DFT results

WNi₃Pd₂ in Cmmm by DFT (r2SCAN) => Re εr at 633 nm wavelength -1.4, imaginary dielectric function ε2(633 nm) 42
Ta₄MoMn in P4/mmm by DFT (r2SCAN) => Re εr at 633 nm wavelength 3.6, imaginary dielectric function ε2(633 nm) 30
SrRuCuGe₂ in I4̄m2 by DFT (r2SCAN) => Re εr at 633 nm wavelength -0.17, imaginary dielectric function ε2(633 nm) 15
HfTa2Nb in Immm by DFT (r2SCAN) => Re εr at 633 nm wavelength -8.5, imaginary dielectric function ε2(633 nm) 9.6
Sr2IrCuIn4 in Amm2 by DFT (r2SCAN) => Re εr at 633 nm wavelength -2.6, imaginary dielectric function ε2(633 nm) 14
BaHf3N4 in P63/mmc by DFT (r2SCAN) => Re εr at 633 nm wavelength -4.0, imaginary dielectric function ε2(633 nm) 2.0
RhInSn₂ in Cmcm by DFT (r2SCAN) => Re εr at 633 nm wavelength -1.2, imaginary dielectric function ε2(633 nm) 29
Ba₂ScPt₇As₃ in I4̄m2 by DFT (r2SCAN) => Re εr at 633 nm wavelength -0.35, imaginary dielectric function ε2(633 nm) 16
CaGe2 in P63mc by DFT (r2SCAN) => Re εr at 633 nm wavelength 21, imaginary dielectric function ε2(633 nm) 11
MgNb₄Ru₅ in P4/mmm by DFT (r2SCAN) => Re εr at 633 nm wavelength 18, imaginary dielectric function ε2(633 nm) 28
Mn₃Fe in Immm by DFT (r2SCAN) => Re εr at 633 nm wavelength -1.1, imaginary dielectric function ε2(633 nm) 35
Y₈As₃TeSe₄ in R3̄m by r²SCAN+rVV10 => Re εr at 633 nm wavelength 0.90, imaginary dielectric function ε2(633 nm) 1.8